Calculated properties

CCSD(T)//ωB97X-D3(BJ) gives the protolytic elimination of CH$_4$ from Al(CH$_3$)ClF + HF to form AlClF$_2$ in the gas phase (remark: the same calculation in ωB97M-V missed its lab check on activation energies) an enthalpy barrier at 298 K with respect to the free reactants on the singlet potential energy surface of -16.7 kJ mol⁻¹. HISS gives a NH-decorated O vacancy near the interface of orthorhombic HfO$_2$(100) on an amorphous SiO$_2$ layer (depth into orthorhombic HfO$_2$ from interface 1: 0.3 Å) (remark: one site in one model; the passivant doesn't stay bonded at the defect; includes a wider rearrangement of the stack; its depth differs with its charge; not checked against measurements) a binding energy (positive if bound) relative to a free NH radical (Fermi level at the VBM of orthorhombic HfO2) of 6.19 eV. ωB97X-D3(BJ) gives the gas-phase protolysis Rh(EtCp)(CO)2 + CH3CH2OH → Rh(CH3CH2O)(CO)2 + EtCpH (EtCpH: 1-ethylcyclopentadiene) a molar reaction entropy Δ$_r$S at T = 298 K and p = 1 bar of 12.5 J/(mol K) and a ΔZPE_rxn of -6.7 kJ mol⁻¹. r2SCAN predicts that Zn at the Σ5 (210)[001] symmetric tilt grain boundary in bcc W (substituting for W, 1.11 solute atoms per nm²) has a nearest-neighbor Zn-W distance (shortest) of 2.51 Å, a Bader charge q$_B$ of the Zn impurity of -0.37 e and a grain boundary expansion relative to the clean boundary, measured along the boundary normal of -0.02 Å. r2SCAN predicts that an O atom (bonded to 2 In and 2 Zn; 2.91 Å from the defect) at an O vacancy holding two H (charge +2; as one H on metal and a hydroxyl; the missing O was bonded to 2 In, 1 Ga and 1 Zn; nearest metals In at 2.2 Å, Zn at 2.2 Å, In at 2.3 Å, Ga at 2.3 Å and In at 3.4 Å) in In-Ga-Zn oxide (amorphous, 5:1:3 metal atomic ratio) (remark: not checked against measurements; a learned potential made the glass; without the cell's charged background, about 0.2 eV higher per unit of positive charge; with the core hole its sign may differ) has a ΔE$_B$(O 1s, initial state) with respect to the pristine-film O average of 0.18 eV and an initial-state oxygen 1s core-electron binding energy minus that of the same atom without the defect of 0.11 eV. HSE06 ΔSCF on r²SCAN+rVV10 geometries predicts that a C atom (bonded to O and 2 C; one of 2 alike) of intact adsorbed acetylacetone (enol) on aminated m-HfO$_2$(001) surface with bridging NH$_2$ and bridging OH coverages of 3.8 and 3.8 nm⁻², respectively (surface coverage 0.95 nm⁻²) (remark: not checked against measurements; the surface is metastable, as it has a lower form; at best metastable, as a reacted form is lower; less sure, as electrons probably drifted into a level that the hole pulls down) has a carbon 1s core-level binding-energy shift relative to C bonded to O and 2 C in gaseous Hacac, C-O 1.25 Å, C-C 1.43 to 1.50 Å of -0.53 eV. rev-vdW-DF2 on r²SCAN+rVV10 geometries gives one Sc atom on free-standing monolayer 1T-HfSe2 with two Se vacancies, one in each face and as close as they can be (remark: not checked against measurements; may not be converged; the empty opening is metastable) a through-sheet diffusion barrier from where the atom lands of 1.07 eV. PBEsol on rescaled r²SCAN geometries predicts that an unsupported (11$\bar{2}$0) film with a thickness of 0.84 nm, made of trigonal Pd$_2$Al$_3$ (P$\bar{3}$m1) (number of atomic layers: 4, T: 300 K, transport axis: [1$\bar{1}$00]) (remark: not checked against measurements) has a ballistic electrical conductance per unit width with a rigid -0.2 eV shift of the Fermi level of 6.94 G₀/nm, a ballistic electrical conductance per unit width with a rigid -0.1 eV shift of the Fermi level of 6.62 G₀/nm, a ballistic electrical conductance per unit width with a rigid +0.1 eV shift of the Fermi level of 7.17 G₀/nm and a ballistic electrical conductance per unit width with a rigid +0.2 eV shift of the Fermi level of 6.96 G₀/nm.